Computed values

DFT-PBEsol predicts that Cu2CoI4 [Fmm2] has a calculated bandgap energy of 0.27 eV.
TM predicts that NbTaZr [P3m1] has a calculated bandgap energy of 0.00 eV.
revPBE0 predicts that GaLiK$_2$F$_6$ [Fm$\bar{3}$m] (at 10 GPa) has a calculated bandgap energy of 10.55 eV.
WC predicts that LaYSbBi [R3m] (-2% uniaxial strain along [11-20]) has a calculated bandgap energy of 0.00 eV.
DFT (LDA) predicts that C$_{12}$H$_9$NOS$_2$ [P2$_1$/c] has a calculated bandgap energy of 2.30 eV.
r²SCAN+SOC predicts that Cu$_4$PtPd$_3$ [P4/mmm] (P4/mmm order with 50% unlike pairs) has a calculated bandgap energy of 0.00 eV.
revPBE0 predicts that Yb$_2$H$_3$Br [P$\bar{3}$m1] (remark: 4f levels left out) has a calculated bandgap energy of 3.23 eV.
DFT-r2SCAN predicts that Zr4SiN5 [R-3m] (at 2 GPa) has a calculated bandgap energy of 0.00 eV.
DFT-HSE06 predicts that AlCd$_2$AgSe$_4$ [Cm] (+3% uniaxial strain along [100], other dimensions held) has a calculated bandgap energy of 1.10 eV.
DFT-HSE06 gives MnMgSe$_2$ [P4/mmm] (remark: not the ground state; doubtful) a calculated bandgap energy of 1.22 eV.
DFT (LDA) gives Zr$_2$N$_2$Te [P$\bar{3}$m1] (+1.5% uniaxial strain along [11-20]) a calculated bandgap energy of 0.00 eV.
LAK predicts that NiPt$_2$Ti$_3$Si$_3$ [P3m1] (+2% uniaxial strain along [11-20]) has a calculated bandgap energy of 1.03 eV.